Simulation summary

| crystal | functional | remark | change in zero-point energy on going from the free gas to the transition state for passing through [eV] |
|---|---|---|---|
| single Ne atom on freestanding graphene with one C monovacancy | r2SCAN+rVV10 | a lower path may be missing | 0.051 |